free-standing ZrO<sub>2</sub> slab (parent phase: polar orthorhombic Pca21, orientation: (001), cation layers: 6), polar axis c, 1×2 cell, 2 OH⁻ on the positive face and 2 H⁺ on the negative face, co-doped with 1 Al for Zr and 1 F for O per 53 Å² cell, dopants in the outermost cation layer at the positive face / LDA on r2SCAN+rVV10 geometries (remark: not checked against measurements) / solution energy per Al, taking up corundum and HF and giving off monoclinic ZrO<sub>2</sub> and H<sub>2</sub>O -1.157 eV per Al